Calculated properties

Task: estimate the PBE result for an Al substitutional on Pb (site 2 of 2) in Pb2SnS3 (P21/m) (site fraction 1/8).
Answer: lattice constant a 7.225 Å, lattice constant b 4.254 Å, lattice constant c 10.10 Å, mean distance from the doped site to its 6 nearest neighbours 2.509 Å and change in volume per atom -2.215 %